Simulation summary

crystal	space group	case	theory	remark	result	experimental value
Cs2Pb2Br3I3	Pmmm	at 0.5 GPa	r2SCAN meta-GGA	-	atomic volume 45.3 A^3/atom	-
SnPb3Se4	P4/mmm	+0.8% axial strain in the [110] direction	DFT (PBE)	-	mean strain normal to the load axis -0.040 %	-
WPI	P-6m2	-	PET-MAD-S 1.6 (machine-learned potential)	doubtful: it includes the strain energy of another functional's geometry	ΔHf 0.38 eV atom⁻¹	-
KLiNb2O6	R3	-	DFT (PBE)	-	electron effective mass 1.01 m₀	-
GaYN2	P3m1	-	PET-OMat-S (machine-learned potential)	-	lowest zone-center optical phonon frequency (negative if imaginary) 114.7 cm-1	-
rutile manganous fluoride	-	-	DFT (PBE)	-	polycrystalline transverse sound velocity 2.643 km s⁻¹; Debye temperature ΘD from the average sound velocity 371.2 K	transverse speed of sound = 2.764 km/s (rutile, 293 K, Hill average of single-crystal constants, pulse ultrasonic), Debye temperature = 367 K (rutile type, derived from elastic constants)
rock-salt ZrC	Fm-3m	-	DFT (PBE)	-	a 4.710 Å; calculated density 6.561 g cm⁻³; mean NN distance 2.355 Å	a = 4.686 Å (NaCl type (B1)), density = 6.7 g/cm³ (ceramic, bulk density)
Al2TaZr3C2	P3m1	+0.75% axial strain in the [0001] direction	r2SCAN meta-GGA	-	atomic volume 16.5 A^3/atom	-
Ga2CS	R3m	-2% uniaxial strain along [0001]	DFT (PBEsol)	-	mean strain normal to the load axis 0.313 %	-
CoPtFeMn	P4mm	-	DFT (PBEsol)	-	atomic volume 12.6 A^3/atom	-
Mn4CdO8	R-3m	-	r2SCAN meta-GGA	-	maximum site-projected spin moment 4.320 μB	-
MnTa2B2	P4/mbm	-	DFT (PBE)	-	maximum site-projected spin moment 0.620 μB	-